[PET-OMAD-S (machine-learned potential)] In7P2AsSb4 (space group R3m): lowest zone-center optical phonon frequency (negative if imaginary) = 20.44 1/cm, orientation-averaged phonon thermal conductivity at 300 K = 6.101 W/m-K, 300 K lattice thermal conductivity (LTC) transverse to the c axis = 6.512 W/m-K, κ_ph ∥ c at 300 K = 5.279 W/m-K, average lattice thermal conductivity of the isotopically pure crystal at 300 K = 6.119 W/m-K
[GGA-PBEsol] Au3ZnGa2 (space group P4/mmm): lowest zone-center optical phonon frequency (negative if imaginary) = 25.84 1/cm
[HSE] KAuH2 (space group Immm): lowest zone-center optical phonon frequency (negative if imaginary) = -50.75 1/cm
[r2SCAN+D3(BJ)-ATM] NbOClBr2 (space group C2): lowest zone-center optical phonon frequency (negative if imaginary) = 37.18 1/cm, mean high-frequency relative permittivity = 4.195, static refractive index n(0) averaged over directions = 2.048